First-principles data

compound; case; functional; result
gas-phase adduct of Ga(OH)F₂ with H₂O preceding protonolysis to Ga(OH)₂F and HF; singlet; ωB97X-D3(BJ); "Ga-F bond length (bond that breaks during the reaction) 1.77 Å; MBO of the Ga–F bond that breaks in the reaction 0.95; H-O bond length (bond that breaks during the reaction) 0.97 Å; MBO of the H–O bond that breaks in the reaction 0.95; Ga–O distance (bond formed in the reaction) 2.06 Å; Ga–O Mayer BO (bond made in the reaction) 0.44"
reactant adduct in the vapor-phase ligand-exchange step TaF₅ + Ga(CH₃)₃ → Ta(CH₃)F₄ + Ga(CH₃)₂F; singlet; ωB97X-D3(BJ); "Ga–F distance (bond formed in the reaction) 4.72 Å; Ga–F Mayer BO (bond made in the reaction) 0.00"